- isolated neutral Al–Ni atom pair, lowest state identified, atoms colliding head-on, vs. initial relative kinetic energy: scalar-relativistic MP2 (remark: not checked against measurements) r$_{min}$(E = 30 eV) 1.097 Å, r$_{min}$(E = 300 eV) 0.663 Å, r$_{min}$(E = 1000 eV) 0.4469 Å, r$_{min}$(E = 3000 eV) 0.296 Å
- N in place of one Ir atom 0.3 Å below the Al/Ir-terminated IrAl(110) surface, N relaxes off the site: BEEF-vdW on rescaled rev-vdW-DF2 geometries (remark: the same calculation in rev-vdW-DF2 missed its lab check on pure metals) ΔE$_{sub}$ (N from NH$_{3}$(g) − 3/2 H$_{2}$(g), Ir to Ir(s)) 3.07 eV, energy change on moving the impurity to this site from an equivalent site 4.4 Å below the surface -0.87 eV
- a free-standing (112) film of 8 cation layers cut from tetragonal (P42/nmc) Hf0.5Zr0.5O2, indexed on a 3.6 × 3.6 × 5.2 Å cell, Hf and Zr in alternate planes, with 1 × (O added as a peroxide) on each face per 37 Å² cell: r²SCAN+rVV10 (remark: not checked against measurements) avg. cation Bader charge, cation layer no. 1 from surface, avg. of both faces 2.61 e, avg. cation Bader charge, cation layer no. 2 from surface, avg. of both faces 2.65 e, avg. cation Bader charge, cation layer no. 3 from surface, avg. of both faces 2.69 e, avg. cation Bader charge, cation layer no. 4 from surface, avg. of both faces 2.67 e
- CH adlayer/ε-TaN(10$\bar{1}$1) (N-terminated), supercell area of 1.12 nm²: optB88-vdW//rev-vdW-DF2 (remark: not checked against measurements) mean formation energy per adsorbate at 10.7 per nm², against CH$_{4}$(g) and H$_{2}$(g) 1.76 eV